## AgO (silver(I,III) oxide) [P42/mmc, #131], r2SCAN-optimized geometry
r2SCAN results
average Fermi velocity: 4.03 ×10⁵ m/s

## SrNi2As2 [I4/mmm], r2SCAN structure
LAK results
average Fermi velocity: 4.93 ×10⁵ m/s

## eta-TiNi3 [P63/mmc, #194], r2SCAN-optimized geometry
HSE06 results
average Fermi velocity: 4.89 ×10⁵ m/s

## Ni2NbSn [Fm-3m], r2SCAN structure
r2SCAN results
remark: the lattice has imaginary phonons at 295 K in one or more functionals
average Fermi velocity: 4.77 ×10⁵ m/s

## LuPd2Si [Pnma], r2SCAN structure, axes c < b < a
r2SCAN results
average Fermi velocity: 4.12 ×10⁵ m/s

## tetragonal Zr2Cu, r2SCAN-optimized geometry
r2SCAN results
remark: the lattice has imaginary phonons at 295 K in one or more functionals
average Fermi velocity: 4.87 ×10⁵ m/s

## WAlB [Cmcm], r2SCAN structure, axes c < a < b
r2SCAN + SOC results
average Fermi velocity: 5.25 ×10⁵ m/s

## L21 Ni2ZrSn, r2SCAN-optimized geometry
HSE06 results
average Fermi velocity: 5.84 ×10⁵ m/s

## θ-CuGa2 [P4/mmm], r2SCAN structure
PBEsol results
average Fermi velocity: 12.3 ×10⁵ m/s

## B2 RuAl [Pm-3m], r2SCAN structure
HSE06 results
average Fermi velocity: 8.67 ×10⁵ m/s

## LaOs4Sb12 [Im-3, #204], r2SCAN-optimized geometry
LAK results
average Fermi velocity: 2.63 ×10⁵ m/s

## CrB-type ZrPt, r2SCAN-relaxed structure, a < c < b
PBEsol results
remark: the lattice has imaginary phonons at 295 K in one or more functionals
average Fermi velocity: 5.33 ×10⁵ m/s

## Li3Pd [Fm-3m, #225], r2SCAN-optimized geometry
HSE06 results
average Fermi velocity: 10.2 ×10⁵ m/s

## HfMoSi [Pnma, #62], geometry optimized at the r²SCAN level, axis convention b < a < c
r2SCAN results
average Fermi velocity: 4.17 ×10⁵ m/s

## Ta5As4 [I4/m, #87], r2SCAN-optimized geometry
LAK results
average Fermi velocity: 4.40 ×10⁵ m/s

## CrB-type zirconium monosilicide, r²SCAN meta-GGA geometry, axes labelled b, a, c from longest to shortest
r2SCAN results
average Fermi velocity: 6.39 ×10⁵ m/s